Calculated properties

compound & functional & internuclear separation of the reacting Hf–F bond in the first reactant [Å] & Mayer's bond order for the reacting hafnium-fluorine bond in the first-listed reactant & q(Hf) (Hirshfeld, reactant 1) [e] & length of the reacting B–H bond in the second reactant [Å] & B-H Mayer BO (reacting bond, reactant 2) & net atomic charge of B in the second reactant from Hirshfeld analysis [e] \\
\hline
gas-phase ligand exchange between HfHF$_{3}$ and BH$_{3}$ to form HfH$_{2}$F$_{2}$ and BH$_{2}$F & ωB97X-D3(BJ) & 1.90 & 0.99 & 0.96 & 1.20 & 0.98 & 0.18 \\